Mg4PtAu3Sb4 (space group P-43m)
functional: GGA-PBEsol
E_form: -0.54 eV atom⁻¹

Al4Sn2TeS (space group I-4)
functional: WC
remark: doubtful: it includes the strain energy of another functional's geometry
E_form: -0.17 eV atom⁻¹

MoVW2 (space group F-43m)
functional: GGA-PBEsol
E_form: -0.10 eV atom⁻¹

Cd2HgZnSTe3 (space group Amm2)
functional: r²SCAN
E_form: -0.47 eV atom⁻¹

NiRh2 (space group Immm)
functional: SCAN+rVV10
E_form: 0.05 eV atom⁻¹

PtPb2 (space group Fm-3m)
functional: rMS-RPBEl
E_form: -0.17 eV atom⁻¹

Al2Cu3Ge (space group R-3m)
functional: r²SCAN+SOC
E_form: 0.03 eV atom⁻¹

Fe2CoSn (space group F-43m)
functional: r²SCAN
E_form: 0.06 eV atom⁻¹

Ti3Co2Ga3 (space group P-62m)
functional: LDA
E_form: -0.58 eV atom⁻¹

In4P2NSb (space group Pmm2)
functional: GGA-PBEsol
E_form: -0.01 eV atom⁻¹

lithium tetraselenophosphate (space group P-43m)
functional: SCAN+rVV10
E_form: -0.86 eV atom⁻¹

Ti5V3 (space group P4/mmm)
functional: LDA
E_form: 0.09 eV atom⁻¹

TiPd (space group P21/m)
functional: MACE-MPA-0 (machine-learned potential)
remark: doubtful
E_form: -0.55 eV atom⁻¹

Pt2Rh3Al5 (space group P4/mmm)
functional: HSE
remark: doubtful: it includes the strain energy of another functional's geometry
E_form: -1.23 eV atom⁻¹

Ge3Si2C (space group P3m1)
functional: HSE
E_form: 0.37 eV atom⁻¹

BeZn5Te6 (space group P3m1)
functional: r²SCAN
E_form: -0.53 eV atom⁻¹